DFT-HSE06 gives Ir4 Mn5 [No. 139] (at 3 GPa) (remark: not the ground state; doubtful: the cell isn't fully relaxed) a N(E) within ~0.2 eV of E_F of 0.691 states/eV per atom, a spin polarization near E_F of 1.99 % and a maximum local spin moment of 4.158 μ_B.
DFT-PBEsol gives cubic PbTiO3 [Pm-3m] a computed band-gap energy of 1.6 eV.